{"compound": "tetragonal Au4Sn2GeBi", "space_group": "I4/mmm, no. 139", "method": "r²SCAN", "mean Bader atomic volume of gold [Å3]": 25.0, "mean Bader atomic volume of tin [Å3]": 20.5, "mean Bader atomic volume of germanium [Å3]": 17.7, "mean Bader atomic volume of bismuth [Å3]": 23.9}
{"compound": "K5GaSn2", "space_group": "P21/m", "method": "r2SCAN shifted to the HSE06 gap", "principal refractive index at 589 nm (axis inclined 32° to c)": 1.64, "refractive index along the b axis at 589 nm": 2.58, "n(589 nm) at 21° from the a axis": 2.69}
{"compound": "monoclinic C7H5CuN6S", "space_group": "P2_1/c, no. 14", "method": "r2SCAN+rVV10", "minimum N–H interatomic distance [Å]": 1.04, "minimum C–H interatomic distance [Å]": 1.08, "minimum C–N interatomic distance [Å]": 1.18, "smallest nitrogen–nitrogen separation d_min [Å]": 1.32, "smallest carbon–carbon separation d_min [Å]": 1.37, "minimum C–S interatomic distance [Å]": 1.64}
{"compound": "cubic Ba6ZrS8", "space_group": "Fm-3m, no. 225", "method": "r2SCAN+rVV10 shifted to the HSE06 gap", "direct absorption onset at α = 10 μm⁻¹ [eV]": 3.52, "coefficient of direct absorption for 589 nm light [per μm]": 0.00, "theoretical maximum power conversion efficiency of a 0.5 μm thick solar cell from direct absorption [%]": 2.5}